| formula | symmetry | functional | calculated VBM–CBM gap [eV] |
|---|---|---|---|
| Pd1 Rh2 Zn3 | P4/mmm, #123 | HSE12s | 0.00 |